When thiospinel CuV2S4 is calculated with r²SCAN, the small-sphere absorption in water over the 400–700 nm range is 12 μm²/μm³ and the small-sphere absorption in water over the 700–1350 nm range is 6.9 μm²/μm³.

When Ti4SbAsN2 [P-6m2] is calculated with r²SCAN, the small-sphere absorption in water over the 400–700 nm range is 16 μm²/μm³ and the small-sphere absorption in water over the 700–1350 nm range is 4.6 μm²/μm³.

When rhombohedral CaY3In4 intermetallic [R-3m] is calculated with r²SCAN, the small-sphere absorption in water over the 400–700 nm range is 14 μm²/μm³ and the small-sphere absorption in water over the 700–1350 nm range is 4.5 μm²/μm³.

When monoclinic AgAu2Sn4 intermetallic [C2/m] is calculated with r²SCAN, the small-sphere absorption in water over the 400–700 nm range is 10 μm²/μm³ and the small-sphere absorption in water over the 700–1350 nm range is 2.7 μm²/μm³.

We ran r²SCAN on tetragonal niobium nickel germanide (NbNi15Ge4) [P4/mmm] and found that its small-sphere absorption in water over the 400–700 nm range is 14 μm²/μm³ and its small-sphere absorption in water over the 700–1350 nm range is 2.4 μm²/μm³.

We ran r²SCAN on orthorhombic CaPdCd2 intermetallic [Pnma] and found that its small-sphere absorption in water over the 400–700 nm range is 29 μm²/μm³ and its small-sphere absorption in water over the 700–1350 nm range is 4.6 μm²/μm³.

We ran r²SCAN on hexagonal YZn5 intermetallic [P6/mmm] and found that its small-sphere absorption in water over the 400–700 nm range is 11 μm²/μm³ and its small-sphere absorption in water over the 700–1350 nm range is 6.1 μm²/μm³.

We ran r²SCAN on orthorhombic scandium rhodium arsenide (Sc3Rh4As4) [Immm] and found that its small-sphere absorption in water over the 400–700 nm range is 12 μm²/μm³ and its small-sphere absorption in water over the 700–1350 nm range is 5.1 μm²/μm³.

When hexagonal yttrium tin phosphide (Y5Sn3P) [P6_3/mcm] is calculated with r²SCAN, the small-sphere absorption in water over the 400–700 nm range is 15 μm²/μm³ and the small-sphere absorption in water over the 700–1350 nm range is 5.6 μm²/μm³.

We ran r²SCAN on Mo2IrPt [Pmmm] and found that its small-sphere absorption in water over the 400–700 nm range is 7.5 μm²/μm³ and its small-sphere absorption in water over the 700–1350 nm range is 3.0 μm²/μm³.

We ran r²SCAN on Y5Si2B8 [P4/mbm] and found that its small-sphere absorption in water over the 400–700 nm range is 16 μm²/μm³ and its small-sphere absorption in water over the 700–1350 nm range is 6.8 μm²/μm³.

When orthorhombic Mg2Pd5Sn intermetallic [Pbam] is calculated with r²SCAN, the small-sphere absorption in water over the 400–700 nm range is 20 μm²/μm³ and the small-sphere absorption in water over the 700–1350 nm range is 3.3 μm²/μm³.

When CuScZrSe4 [Imma] is calculated with r²SCAN, the small-sphere absorption in water over the 400–700 nm range is 16 μm²/μm³ and the small-sphere absorption in water over the 700–1350 nm range is 1.7 μm²/μm³.

We ran r²SCAN on LuNiP [P63/mmc] and found that its small-sphere absorption in water over the 400–700 nm range is 21 μm²/μm³ and its small-sphere absorption in water over the 700–1350 nm range is 7.8 μm²/μm³.

When orthorhombic W3Ir5 intermetallic [Cmmm] is calculated with r²SCAN, the small-sphere absorption in water over the 400–700 nm range is 8.5 μm²/μm³ and the small-sphere absorption in water over the 700–1350 nm range is 2.8 μm²/μm³.

We ran r²SCAN on orthorhombic La2RhPd2 intermetallic [Amm2] and found that its small-sphere absorption in water over the 400–700 nm range is 14 μm²/μm³ and its small-sphere absorption in water over the 700–1350 nm range is 6.0 μm²/μm³.

We ran r²SCAN on Sr3Ni2In3 [C2/m] and found that its small-sphere absorption in water over the 400–700 nm range is 28 μm²/μm³ and its small-sphere absorption in water over the 700–1350 nm range is 6.6 μm²/μm³.

We ran r²SCAN on tetragonal Cr2Ni9Ga intermetallic [P4/mmm] and found that its small-sphere absorption in water over the 400–700 nm range is 11 μm²/μm³ and its small-sphere absorption in water over the 700–1350 nm range is 2.9 μm²/μm³.

We ran r²SCAN on tetragonal VRuAu intermetallic [P4/nmm] and found that its small-sphere absorption in water over the 400–700 nm range is 8.5 μm²/μm³ and its small-sphere absorption in water over the 700–1350 nm range is 3.4 μm²/μm³.

When Ba2PtAuZn6 [Fm-3m] is calculated with r²SCAN, the small-sphere absorption in water over the 400–700 nm range is 12 μm²/μm³ and the small-sphere absorption in water over the 700–1350 nm range is 6.3 μm²/μm³.

We ran r²SCAN on La2MgAg4Zn3 [P-4m2] and found that its small-sphere absorption in water over the 400–700 nm range is 28 μm²/μm³ and its small-sphere absorption in water over the 700–1350 nm range is 4.4 μm²/μm³.

When La4CNF2 [P2/m] is calculated with r²SCAN, the small-sphere absorption in water over the 400–700 nm range is 26 μm²/μm³ and the small-sphere absorption in water over the 700–1350 nm range is 16 μm²/μm³.

We ran r²SCAN on orthorhombic La2Rh intermetallic [Cmcm] and found that its small-sphere absorption in water over the 400–700 nm range is 18 μm²/μm³ and its small-sphere absorption in water over the 700–1350 nm range is 5.6 μm²/μm³.

When monoclinic CaNi3ZnAl intermetallic [P2/m] is calculated with r²SCAN, the small-sphere absorption in water over the 400–700 nm range is 21 μm²/μm³ and the small-sphere absorption in water over the 700–1350 nm range is 5.7 μm²/μm³.

When BaLaSe2 [P63/mmc] is calculated with r²SCAN+rVV10, the small-sphere absorption in water over the 400–700 nm range is 8.1 μm²/μm³ and the small-sphere absorption in water over the 700–1350 nm range is 25 μm²/μm³.

We ran r²SCAN on orthorhombic CoPt4Cu2 intermetallic [Cmmm] and found that its small-sphere absorption in water over the 400–700 nm range is 14 μm²/μm³ and its small-sphere absorption in water over the 700–1350 nm range is 3.1 μm²/μm³.

When orthorhombic MnAl2AsO8 [Cmmm] is calculated with r²SCAN+U, the small-sphere absorption in water over the 400–700 nm range is 4.3 μm²/μm³ and the small-sphere absorption in water over the 700–1350 nm range is 6.3 μm²/μm³.

When monoclinic rhodium iridium germanide (RhIrGe4) [C2/c] is calculated with r²SCAN, the small-sphere absorption in water over the 400–700 nm range is 21 μm²/μm³ and the small-sphere absorption in water over the 700–1350 nm range is 4.5 μm²/μm³.

We ran r²SCAN on tetragonal barium palladium silicide (BaPd4Si4) [I4/m] and found that its small-sphere absorption in water over the 400–700 nm range is 10 μm²/μm³ and its small-sphere absorption in water over the 700–1350 nm range is 3.7 μm²/μm³.

When tetragonal Hf2Ta2Rh intermetallic [I4/mmm] is calculated with r²SCAN, the small-sphere absorption in water over the 400–700 nm range is 14 μm²/μm³ and the small-sphere absorption in water over the 700–1350 nm range is 4.8 μm²/μm³.

We ran r²SCAN on tetragonal Sr2MgPd4Ga3 intermetallic [P-4m2] and found that its small-sphere absorption in water over the 400–700 nm range is 34 μm²/μm³ and its small-sphere absorption in water over the 700–1350 nm range is 4.2 μm²/μm³.

When CaIrIn4 [Pmma] is calculated with r²SCAN, the small-sphere absorption in water over the 400–700 nm range is 12 μm²/μm³ and the small-sphere absorption in water over the 700–1350 nm range is 3.0 μm²/μm³.